DFT results

The (V_S–V_S) defect complex in sphalerite (ZnS) (in the q = +2 charge state) was studied in r2SCAN (remark: such values missed their lab check, which had only other elements), where its initial-state S 2p core-level binding energy shift relative to the pristine crystal for an atom 3.7 Å from the defect center equals 0.87 eV, its initial-state S 2p core-level binding energy shift relative to the pristine crystal for an atom 3.8 Å from the defect center equals 1.08 eV, its initial-state Zn 2p core-level binding energy shift relative to the pristine crystal for an atom 3.9 Å from the defect center equals 1.28 eV, its initial-state Zn 2p core-level binding energy shift relative to the pristine crystal for an atom 4.0 Å from the defect center equals 1.39 eV, its initial-state Zn 2p BE shift vs. the perfect crystal (avg. of 2 atoms, 4.2 Å from defect center) equals 0.51 eV and its initial-state Zn 2p core-level binding energy shift relative to the pristine crystal for an atom 4.3 Å from the defect center equals 0.62 eV. Nb on Mo's site in 2H-MoS2 in P63/mmc (2H polytype, at the measured lattice, charge -1) was studied in r2SCAN (remark: such values missed their lab check, which had only other elements), where its initial-state S 2p BE shift vs. the perfect crystal (avg. of 6 atoms, 2.4 Å from defect center) equals -0.70 eV, its initial-state Mo 3d BE shift vs. the perfect crystal (avg. of 6 atoms, 3.2 Å from defect center) equals -0.49 eV and its initial-state S 2p BE shift vs. the perfect crystal (avg. of 3 atoms, 4.0 Å from defect center) equals -0.39 eV.